Simulation summary

zinc-blende BeTe (110) on cubic Si (110), coincidence cell 3 was studied in r2SCAN+rVV10 with dielectric-dependent hybrid r2SCAN band edges (remark: this method missed its lab check), where its valence offset (film less substrate) equals -0.48 eV and its conduction offset (film less substrate) equals 1.13 eV.